DFT results

G0W0@HSE06 with spin-orbit coupling run on hexagonal Ga1 Na1 Sn1 (P6_3mc), start: HSE06 finished: energy margin of the topological classification (G0W0) = 0.69 eV, E_inv (G0W0, negative for inverted bands) = -0.69 eV, persistent inversion energy in the single-shot GW approximation = -0.69 eV
DFT-r2SCAN run on BaTa3Zn5 (P-3m1) finished: ρ = 8.75 g/cm3, energy above the lowest-energy combination of other phases = 52 meV per atom, cohesive energy of the solid = 3.82 eV atom⁻¹, density of states at the Fermi level = 0.59 per eV per atom
DFT-r2SCAN run on tetragonal Ge3 Mg1 Mn4 (P4mm) finished: formation enthalpy = -0.17 eV atom⁻¹
DFT-r2SCAN run on trigonal Cu3 Ni2 (P-3m1) finished: formation enthalpy = 0.03 eV atom⁻¹
r²SCAN+U+rVV10 run on rhombohedral MnFe2O4 (manganese ferrite) (R-3m) finished: ρ = 4.81 g/cm3 [lab value: MnFe2O4 (spinel, Fd-3m): density = 5 g/cm³ (293 K)]
DFT-r2SCAN run on cubic Al2 C1 Cr3 (P4_132) finished: formation enthalpy = -0.07 eV atom⁻¹
DFT-r2SCAN run on monoclinic B6 Li1 Na5 O12 (C2) finished: bulk modulus = 161 GPa
DFT-r2SCAN run on rhombohedral O12 Sn1 Sr4 W2 (R-3) finished: formation enthalpy = -2.80 eV atom⁻¹